First-principles data

Compound; Space group; System; Theory; Remark; Result
the reaction Ir(cyclo[CCHCHCHCH])(CO)2* → Ir(CO)2* + cyclo[CCHCHCHCH]* on Ir(100); -; -; harmonic transition-state theory on r²SCAN+rVV10//rev-vdW-DF2; the same calculation in rev-vdW-DF2 missed its lab check on barriers; log10 of the reverse rate constant in s⁻¹ at 300 °C, per site at unit coverages 10.4
vanadium trialuminide; I4/mmm, No. 139; O interstitial defect complexed with the Al vacancy, Al vacancy at Wyckoff 2b, D0_22 structure; PBEsol; it's magnetic in only some functionals; m_loc(O defect), sign relative to the total moment of the cell 0.00 μ_B
Si_Al defect near the interface between amorphous Al₂O₃ and the amorphous SiO₂ beneath it; -; within a-Al₂O₃, 4.9 Å beyond interface 2, first shell of 5 O; HSE06; "one site in one model; this method missed its lab check"; isotropic Si-29 hyperfine coupling constant of the atom with the largest spin density, charge state 0 -1602.2 MHz
diamond-cubic germanium; Fd-3m, No. 227; substitutional C complexed with substitutional Ga, at the measured lattice, charge -1, atom: Ga with 1 C at 2.09 Å and 3 Ge at 2.49 Å, part of the defect; PBEsol ΔSCF on r²SCAN geometries; "such values missed their lab check, which had only other elements; one k-point can split like atoms by about 0.3 eV"; Ga 2p core-level binding energy shift relative to substitutional Ga on the Ge site in charge state -1 0.23 eV
gaseous CrCl2; -; name: chromium dichloride; binary-encounter-Bethe (BEB) theory on G0W0 levels//ωB97X-D3(BJ); not checked against measurements; "electron-impact total ionization cross section (TICS) at 12 eV 0.164 Å²; electron-impact total ionization cross section (TICS) at 15 eV 1.71 Å²; electron-impact total ionization cross section (TICS) at 20 eV 4.17 Å²; electron-impact total ionization cross section (TICS) at 30 eV 7.29 Å²; electron-impact total ionization cross section (TICS) at 50 eV 9.79 Å²; electron-impact total ionization cross section (TICS) at 70 eV 10.3 Å²"
initially bare β-Si₃N₄(10-10) surface at an adsorbed H coverage of 1.5 nm⁻²; -; periodic surface cell, 1.32 nm² in area; rev-vdW-DF2//r²SCAN+rVV10; -; surface-modification-induced change in vacuum level relative to the electrostatic potential at the slab center -0.32 eV
otherwise clean InAs(001)-β2(2×4) surface; -; reaction H* + H* → H2(g) (recombinative desorption) at a threefold atom at the trench's edge and the dimer atom that it bears (In-H and As-H), slab model with a 2.96 nm² lateral cell; RPBE//r²SCAN+rVV10; r2SCAN+rVV10 missed its lab check on barriers; "E_act 1.38 eV; reverse activation energy from the adsorbed products 1.63 eV"
zinc-blende aluminum phosphide; -; F interstitial defect, net charge -1 e; HSE06; rough, as an atom is too loosely held to be harmonic; "force constant k of the F–Al stretch (2 nearest Al atoms) 0.0 eV/Å²; F–Al bond-stretching force constant k (3rd–4th closest Al atoms) -1.5 eV/Å²; k_stretch(F–P) for the nearest P 3.4 eV/Å²; F–P stretching force constant for the 2nd to 5th nearest P atoms 2.5 eV/Å²; F–P stretching force constant for the 6th nearest P atom 1.7 eV/Å²"
reactant complex of the gas-phase oxidative addition CuCp + SiH2Cl2 → CuH(SiHCl2)Cp; -; 2S+1 = 1; PW6B95-D3(BJ)//ωB97X-D3(BJ); not checked against measurements; enthalpy change from the free reactants at 298 K -77.9 kJ mol⁻¹
amorphous In-Ga-O with In:Ga = 1:1; -; "Ga atom (bonded to 4 O; to 5 O without the defect; 2.86 Å from the defect) at interstitial H (charge -1; as H on metal; nearest metals Ga at 1.5 Å, Ga at 2.6 Å, Ga at 2.9 Å, In at 2.9 Å and Ga at 3.0 Å)"; LAK on r²SCAN geometries; "such values missed their lab check; a learned potential made the glass; usually not the lowest form at this charge; includes a lasting rearrangement of the glass"; gallium-71 quadrupolar coupling C_Q 14.4 MHz
clean Pd(111); -; "surface Pd atom (bonded to 9 Pd, and to Si and Cl of the adsorbate; 0.2 Å above the adsorbate-free surface's top heavy atom) beside reacted Si2Cl6 (split into Cl3Si (on Pd), 2 × Cl (on Pd) and ClSi (on Pd)), surface coverage 0.95 nm⁻²"; PBEsol ΔSCF on r²SCAN+rVV10 geometries; "its lab check passed, but had no case like this; other products may be lower"; "Pd 3d5/2 binding energy (referenced to the Fermi level, calibrated to one measured line) 335.64 eV; Pd 3d5/2 core-level shift with respect to the substrate line 0.56 eV"
amorphous In-Ga-O with In:Ga = 1:5; -; "O atom (bonded to 3 Ga; 2.79 Å from the defect) at an O vacancy holding two H (charge +2; as one H on metal and a hydroxyl; the missing O was bonded to 3 Ga; nearest metals Ga at 1.9 Å, Ga at 2.2 Å, Ga at 2.3 Å, In at 3.5 Å and Ga at 3.7 Å)"; r2SCAN; "such values missed their lab check; a learned potential made the glass"; "C_Q (e²qQ/h) of ¹⁷O 4.75 MHz; asymmetry parameter η of the electric field gradient tensor 0.69"
regular Si atom (as a self-trapping site) near the interface of Si4O5N2 on Si(001); -; within a-Si₄O₅N₂, 1.8 Å beyond interface 1, first shell of 4 N; TASK; "one site in one model; shallow levels aren't counted"; charge state stable for all Fermi levels in the Si band gap 0.00 e
low-density a-InGaZnO₄ (ρ = 4.75 g/cm³); -; "In atom (neighbours O at 2.05, 2.15 and 2.18 Å; nearest metal Zn at 2.98 Å; 2.11 Å from the defect) with the most spin in its sphere at an O vacancy holding one H (charge 0; as H on metal; the missing O was bonded to 2 In and 1 Zn; nearest metals In at 2.1 Å, Zn at 2.5 Å, In at 2.5 Å, Zn at 2.6 Å and Zn at 3.7 Å)"; r2SCAN; "a learned potential made the glass; this form is never the stable one in HSE06"; "s-orbital spin population in the atom's PAW sphere 0.233 electrons; p-electron spin moment of the atom within its PAW sphere 0.100 electrons; nd↑ − nd↓ in the atom's PAW sphere -0.006 electrons"
the gas-phase protolysis Nb(CH3)3Cl2 + N2H4 → Nb(NH2NH)(CH3)2Cl2 + CH4; -; -; PBE0-D3(BJ)//ωB97X-D3(BJ); the same calculation in ωB97M-V missed its lab check on transition metals' reaction enthalpies; molar reaction enthalpy ΔrH at T = 298 K -157.5 kJ mol⁻¹
cleavage of the Si–O bond in the cluster model Si(NH₂)(OH)₂–OSiH₃ of silicon oxynitride by HF with HCl in water; -; with 3 extra water molecules treated explicitly, 1 mol L⁻¹ preassembled etchant, via an associative pathway; LC-ωPBE-D3(BJ)/SMD//B3LYP-D4; this method missed its lab check; "reactant-complex free energy at 25 °C, referenced to the free reactants -25.9 kJ mol⁻¹; first transition-state free energy referenced to the reactants at infinite separation (silicon–fluorine bond formation, 25 °C) -11.3 kJ mol⁻¹; G(first intermediate, adduct) − G(separated reactants) at 25 °C -48.0 kJ mol⁻¹; Gibbs free energy of the second transition state (H transfer) relative to the separated reactants at 25 °C -25.3 kJ mol⁻¹; Gibbs free energy of the second intermediate (adduct) relative to the separated reactants at 25 °C -24.6 kJ mol⁻¹; relative Gibbs energy of TS3 (Si-O scission, 25 °C, separated reactants = 0) -5.2 kJ mol⁻¹"
zirconium disilicide; Cmcm, No. 63; vacancy-mediated migration of Cr, replacing Zr, paired with a vacancy on the Zr sublattice, axis lengths c < a < b, element-rich limits from the pure elements or spontaneous vacancy formation, ignoring other compounds; r2SCAN; "this method missed its lab check; may not be converged with the cell's size; an upper bound; diffusion in real samples may be far faster"; "Ea for diffusion, equilibrium cv, Zr-rich 7.18 eV; Ea for diffusion, equilibrium cv, Si-rich 5.59 eV"
amorphous In-Ga-Zn oxide (In:Ga:Zn = 3:2:1); -; "In atom (neighbours O at 2.14, 2.15, 2.17, 2.21 and 2.21 Å; H at 1.87 Å; nearest metal Ga at 3.08 Å; 1.87 Å from the defect) at an O vacancy holding one H (charge +1; as H on metal; the missing O was bonded to 2 In and 1 Ga; nearest metals In at 1.9 Å, In at 2.1 Å, Ga at 2.7 Å, Ga at 3.1 Å and Ga at 3.4 Å)"; HSE06 on r²SCAN geometries; "such values missed their lab check, which had only other elements; a learned potential made the glass; the sign means little, as η is near 1"; "¹¹⁵In C_Q 125 MHz; asymmetry parameter η of the electric field gradient tensor 0.94"
NH₃* + O* → NH₂* + OH* on Rh(111) (9.9 O/nm² precoverage); -; slab area 1.01 × 10⁻¹⁴ cm² per cell; rev-vdW-DF2; "not checked against measurements; the layer rearranges into a higher form than its reference, and a lower one may exist; the search may have missed a lower arrangement of the layer"; ΔE_rxn (species adsorbed separately) 0.84 eV
SiF₃ adsorbed on silicon-terminated Mo₃Si(110) after deposition of 14.8 at./nm² of silicon; -; slab area 1.35 × 10⁻¹⁴ cm² per cell; r²SCAN+rVV10//rev-vdW-DF2; "the same calculation in rev-vdW-DF2 missed its lab check on clean surfaces; the surface itself rearranges; the layer has a lower arrangement that the search missed"; "formation energy w.r.t. HF(g) + SiH₄(g) + H₂(g) -4.69 eV; coverage-induced change in adsorption energy from the clean surface (positive if weaker) 0.13 eV"
monoclinic hafnium oxide; P2₁/c, No. 14; Sc at the Hf position, charge +1, spin 1, about C1 symmetry, nucleus: Sc with 7 O at 2.11 to 2.21 Å, part of the defect, 2.16 Å from the atom with the most spin; DD-PBE0 on HSE06 geometries; "transition-metal guests' couplings missed their lab check; a lower, rearranged state exists"; "⁴⁵Sc isotropic hfc constant -11.7 MHz; anisotropic hyperfine constant b of ⁴⁵Sc (A∥ = a + 2b) 0.48 MHz"
amorphous form of In₂O₃; -; "O atom (bonded to 4 In; 2.52 Å from the defect) at an O vacancy holding one H (charge -1; as H on metal; the missing O was bonded to 4 In; nearest metals In at 1.9 Å, In at 2.2 Å, In at 2.4 Å, In at 2.4 Å and In at 3.4 Å)"; r2SCAN; "such values missed their lab check; a learned potential made the glass; it may ionize in a larger cell; metals trap two of the electrons, and in HSE06 such forms are almost never as stable as charge +1; includes a lasting rearrangement of the glass"; "C_Q (e²qQ/h) of ¹⁷O 2.44 MHz; asymmetry parameter η of the electric field gradient tensor 0.29"
4H-silicon carbide; -; C-on-Si antisite defect complexed with Ga at the Si position, 4H polytype, charge 0, Cs symmetry, local vibrational mode: the 2nd highest of 3, in a phonon gap; PBEsol at r²SCAN's lattice; its lab check passed, but had no case like this; wave number within the harmonic approximation 692 cm^-1
initially bare C-type (bixbyite) Y₂O₃(111) after 2-for-1 substitution of Br for O at 6.2 O sites per square nanometer; -; removal of one surface atom as YBr3(g), periodic surface cell, 1.94 nm² in area; r²SCAN+rVV10; "not checked against measurements; a rebuilt layer, which a real surface needn't reach; an upper bound"; removal energy at the easiest site found, with any ligands taken from the surface 2.61 eV
Sc solute at the bcc Mo Σ13 (510)[001] STGB; -; with 1.32 solute atoms per square nanometre; r2SCAN; this method missed its lab check; solute segregation energy from its most stable site in bulk Mo to the most favourable segregation site (negative for exothermic segregation) -1.06 eV
gas-phase addition of HCOOH to WOCl₄ to form W(HCOO)(OH)Cl₄; -; -; CCSD(T)//ωB97X-D3(BJ); not checked against measurements; molar reaction enthalpy ΔrH at T = 298 K 46.6 kJ mol⁻¹
Ge-doped rocksalt ZnO with Ge on 2.08% of cation sites and charge-compensating cation vacancies on 2.08%; -; σ = 0, single SQS configuration, Zn₄₆GeO₄₈; r2SCAN; not checked against measurements; a-axis lattice parameter 4.264 Å
(111) surface of TiN with a full NH overlayer where the next nitrogen layer would lie; -; "surface N atom (bonded to H and 3 Ti, and to Hf of the adsorbate; donating an H bond to I; 0.1 Å above the adsorbate-free surface's top heavy atom; one of 3 alike) beside intact adsorbed HfI4, surface coverage 1.08 nm⁻²"; r²SCAN ΔSCF on r²SCAN+rVV10 geometries; "its lab check passed, but had no case like this; an idealized termination"; "N 1s binding energy (referenced to the Fermi level, calibrated to one measured line) 396.88 eV; N 1s core-level shift with respect to the substrate line -0.34 eV; initial-state term of ΔEB(N 1s) relative to the substrate line -0.77 eV; N 1s final-state shift vs. the substrate line 0.43 eV"
iridium oxide; P4₂/mnm, No. 136; platinum impurity atoms dissolved, chemical potentials bounded by the elemental phases or spontaneous vacancy formation, competing compounds not considered; RPBE on r²SCAN geometries; "not checked against measurements; this route is in doubt"; "equilibrium Ea for interstitial diffusion from the ground-state site, Ir-rich 5.50 eV; equilibrium Ea for interstitial diffusion from the ground-state site, O-rich 7.33 eV"
a free-standing (101) film of 6 cation layers cut from tetragonal (P42/nmc) ZrO2; -; indexed on a 3.6 × 3.6 × 5.2 Å cell, with 2 H2O taken up on each face, doped with 1 Si for Zr per 45 Å² cell, dopants in the outermost cation layer; r²SCAN on r²SCAN+rVV10 geometries; not checked against measurements; solution energy with α-cristobalite consumed and monoclinic ZrO₂ released 0.507 eV per Si
I-adsorbed W(110) (θ = 7.1 I/nm², initially adsorbate-free surface); -; reaction 1/2 I2(g) → I(surface), periodic surface cell, 0.85 nm² in area; RPBE//r²SCAN+rVV10; r2SCAN+rVV10 missed its lab check; "average ΔE of reaction over the coverage range from zero to the present coverage -1.45 eV; mean energy change of the reaction on going from 4.7 nm⁻² to this coverage -0.55 eV"
one Sn atom on a free-standing octahedral (1T) TiS₂ monolayer missing one S atom from its upper face; -; -; HSE06+rVV10 on r²SCAN+rVV10 geometries; not checked against measurements; penetration barrier through the sheet from the most stable site 3.11 eV